## Pd at the Σ3 (112)[1-10] symmetric tilt grain boundary of bcc Mo, one solute atom per 0.73 nm²
r²SCAN results
remark: only its sign was checked against measurements
effect of solute on work of separation, per solute atom, Rice-Wang (positive = cohesion-enhancing, negative = embrittling), ground-state solute site on either fracture surface: -1.11 eV
change in work of separation per unit area (solute at its most stable site on either fracture surface): -0.24 J m-2

## zinc-blende gallium antimonide, Zr-for-Ga substitution (ZrGa)
HSE06 results
Zr–Sb nearest-neighbour bond length for charge +1: 2.86 Å
Zr displacement from the ideal lattice site, charge state +1: 2.43 Å
Zr–Ga nearest-neighbour bond length for charge 0: 2.83 Å
Zr displacement from the ideal lattice site, charge state 0: 2.44 Å
Zr–Ga nearest-neighbour bond length for charge -1: 2.82 Å
Zr displacement from the ideal lattice site, charge state -1: 2.45 Å

## amorphous form of InGaZnO₄, Ga atom (bonded to 5 O; 2.67 Å from the defect) at interstitial H (charge -1; as a hydroxyl; nearest metals Ga at 2.5 Å, Ga at 2.7 Å, In at 2.7 Å, Zn at 2.7 Å and Ga at 2.8 Å)
LAK on r2SCAN geometries results
remark: such values missed their lab check; a learned potential made the glass; it may ionize in a larger cell; metals trap two of the electrons, and in HSE06 such forms are almost never as stable as charge +1; includes a lasting rearrangement of the glass
⁷¹Ga C_Q: 11.9 MHz

## gas-phase dissociative electron attachment e⁻ + GeEt3 → GeEt2 + C2H5⁻
r2SCAN-D4//ωB97X-D3(BJ) results
remark: not checked against measurements
thermochemical threshold Eth(0 K): 2.34 eV

## silicon (Fd-3m), in biaxial tension in (100), equal strains in the plane, free along its normal
r²SCAN results
out-of-plane strain at 19.5% biaxial strain: -23.7 %
out-of-plane strain at 20% biaxial strain: -28.1 %

## reaction 3 Ir(CH2CHCH2)(CO)3(g) + 5 SiH3N(CH3)2(g) → Ir3Si5(s) + 3 CH3CHCH2(g) + 5 CH3NCH2(g) + 9 CO(g) + 17/2 H2(g)
ωB97M-V with measured sublimation enthalpies and rev-vdW-DF2's formation energy of the solid results
remark: this method missed its lab check
change in enthalpy on reaction, ΔH, at 298 K: 3.07 eV

## one Nb atom on free-standing monolayer 1T-HfSe2 with one Se vacancy in the upper face
rev-vdW-DF2 on r2SCAN+rVV10 geometries results
remark: the same calculation in r2SCAN+rVV10 missed its lab check; may not be converged
ETS − E_free atom for penetration through the sheet: -3.36 eV

## amorphous indium gallium oxide with an atomic In:Ga ratio of 3:1, In atom (bonded to 5 O; to 6 O without the defect; 3.92 Å from the defect) at interstitial H (charge -1; as a hydroxyl; nearest metals In at 2.6 Å, In at 2.6 Å, In at 2.7 Å, Ga at 2.8 Å and Ga at 2.9 Å)
LAK on r2SCAN geometries results
remark: such values missed their lab check, which had only other elements; a learned potential made the glass; it may ionize in a larger cell; metals trap two of the electrons, and in HSE06 such forms are almost never as stable as charge +1; the sign means little, as η is near 1
nuclear quadrupole interaction constant C_Q(¹¹⁵In): -254 MHz

## zinc-blende Si₀.₅Ge₀.₅ (F-43m), B interstitial defect (Bᵢ), an ordered alloy, net spin 1 μB at charge 0 and 0 μB at charge -1, in a metastable form at charge 0
DD-r2SCAN results
remark: one charge is never the lowest (negative U); such values missed their lab check
0 K emission peak width (FWHM) for capture of a CBM electron by the 0 charge state: 0.13 eV

## non-crystalline In–Ga–Zn oxide with [In]:[Ga]:[Zn] = 1:1:2, Ga atom (bonded to 4 O; 3.17 Å from the defect) at an O vacancy holding one H (charge +1; as H on metal; the missing O was bonded to 2 Ga and 1 Zn; nearest metals Ga at 1.8 Å, Ga at 2.1 Å, Ga at 3.2 Å, Zn at 3.4 Å and Zn at 3.4 Å)
HSE06 on r2SCAN geometries results
remark: such values missed their lab check; a learned potential made the glass; includes a lasting rearrangement of the glass
⁷¹Ga C_Q: 14.3 MHz

## amorphous indium gallium oxide with an atomic In:Ga ratio of 2:1, O atom (bonded to 2 In and 2 Ga; 3.14 Å from the defect) at an O vacancy (charge 0; the missing O was bonded to 2 In and 1 Ga; nearest metals In at 1.5 Å, In at 1.8 Å, Ga at 1.9 Å, Ga at 3.5 Å and In at 3.6 Å)
r²SCAN results
remark: not checked against measurements; a learned potential made the glass; with the core hole its sign may differ
O 1s binding energy shift in the initial-state approximation, relative to the O mean in the pristine film: -0.47 eV
initial-state oxygen 1s core-electron binding energy minus that of the same atom without the defect: 0.04 eV

## surface decomposition of CH₃O* to HCHO* + H* on the Al termination of θ-CuAl₂(001)
optB88-vdW//rev-vdW-DF2 results
remark: the same calculation in rev-vdW-DF2 missed its lab check
activation barrier relative to the adsorbed reactant: 1.63 eV

## single gas-phase pair of neutral Be and Bi atoms, lowest electronic state found, head-on collision, by centre-of-mass energy
scalar-relativistic PBE0 results
remark: not checked against measurements
minimum approach distance at an energy of 300 eV: 0.627 Å
minimum approach distance at an energy of 1000 eV: 0.4103 Å
minimum approach distance at an energy of 3000 eV: 0.2619 Å

## Rh(111) with adsorbed RhH(PF₃)
optB88-vdW//rev-vdW-DF2 results
remark: the same calculation in rev-vdW-DF2 missed its lab check; a ligand is bound by another atom than usual
E_form using solid Rh and HF, PH₃ and H₂ gases as references: -2.47 eV

## O vacancy decorated with 2 H atoms near the amorphous Al₂O₃/amorphous In₃GaZn₂O₈ interface, 0.4 Å into the amorphous Al2O3 from interface 1
HSE06 results
remark: one site in one model; the passivant doesn't stay bonded at the defect
total spin magnetization in charge state +3: 1 Bohr magnetons
Hirshfeld spin population of the most spin-polarized atom, H, charge state +3: 0.64 Bohr magnetons

## wurtzite AlN alloyed with Zn and Hf at 12.5% and 12.5% of the cation sites, respectively, stress-free, one quasi-random Al36Zn6Hf6N48 cell, uniform polarization reversal through the layered hexagonal structure
r2SCAN+rVV10 results
remark: this method missed its lab check; real films switch at far lower fields
forward-switching intrinsic Ec, from the steepest gradient of the energy–polarization path: 21.1 MV/cm
Ec (intrinsic, max. path slope, backward): 21.6 MV/cm

## pseudomorphic Ta overlayer on clean cubic TaN(100), 2 monolayers
r2SCAN+rVV10 results
remark: a soft, vacancy-free slab, unlike the real crystal; the slab's layers can slide, which moves energies by 0.2 eV
Φ: 4.39 eV
minimum first-layer–substrate N distance: 2.22 Å
first-layer Bader charge per atom: 0.37 e
absolute value of the Hirshfeld-projected spin moment per atom, top layer: 0.00 Bohr magnetons
d-band center of the top layer relative to the Fermi level: 0.74 eV

## wurtzite AlN alloyed with Ca and Si at 12.5% and 12.5% of the cation sites, respectively, stress-free, one quasi-random Al36Ca6Si6N48 cell, single domain
LDA results
remark: not checked against measurements
C11: 324 GPa
C12: 139 GPa
C13: 113 GPa
C33: 307 GPa
C44: 94 GPa

## Ru(0001) surface with a 1/4 ML p(2×2) oxygen adlayer in hcp hollow sites, O atom (bonded to H and C, and to Ru of the surface; donating an H bond to O) of intact adsorbed BuOH, coverage 0.99 per nm²
PBEsol ΔSCF on r2SCAN+rVV10 geometries results
remark: its lab check passed, but had no case like this
Fermi-referenced O 1s XPS binding energy calibrated to a single measured peak: 532.87 eV

## a free-standing (100) film of 6 cation layers cut from polar orthorhombic (Pca21) HfO2, polar axis c, with 2 × (O added as a peroxide) on each face per 25 Å² cell
HSE06 on r2SCAN+rVV10 geometries results
remark: not checked against measurements; the k-mesh can miss a band edge
ionization energy averaged over both surfaces: 8.90 eV
electron affinity E_vac − EC (avg. of both sides): 3.87 eV
calculated electronic band gap (counting any surface states): 5.04 eV

## interstitial hydrogen in amorphous indium gallium zinc oxide (In:Ga:Zn = 3:1:2)
HISS + transition-state theory with r2SCAN prefactors results
remark: a learned potential made the glass; the activation energy is too high, to judge by measurements
SD over samples of the activation energy for defect diffusion (charge +1, 100–400 °C): 0.19 eV

## beta-gallium(III) oxide (C2/m), N-for-O substitution (NO), on the O site with 3 Ga neighbours at a mean 1.91 Å, net spin 1 μB at charge +4 and 0 μB at charge +3
r2SCAN + one-dimensional multiphonon theory with HSE06 coupling results
remark: it has rearranged away from the named sites; the same atoms are lower as another defect; one charge is never the lowest (negative U); the spin is unsure; from an extrapolated curve; other routes probably dominate; depends on where the coupling is taken; such values missed their lab check badly, and real capture can be far faster
direct MPE electron capture cross section at 300 K (initial charge +4): 1.5e-19 cm²

## Ir(111) with adsorbed (CH₃)₂NNH₂
rev-vdW-DF2 results
adsorption zero-point energy difference, adsorbed minus free state: 0.08 eV
net adsorbate charge (Bader partitioning of the electron density): 0.30 e
ΔΦ (after minus before adsorption) at one adsorbate per 1.03 nm²: -1.88 eV
highest harmonic wavenumber of the adsorbate: 3373 1/cm

## amorphous Ga-Zn oxide (Ga:Zn = 5:1), O atom (neighbours Ga at 1.84 Å (which has 4 O), Ga at 1.87 Å (4 O), Ga at 1.93 Å (5 O)), defect-free, quenched sample 2
r²SCAN results
remark: not checked against measurements; a learned potential made the glass
O 1s binding energy shift in the initial-state approximation, relative to the O mean in the pristine film: 0.09 eV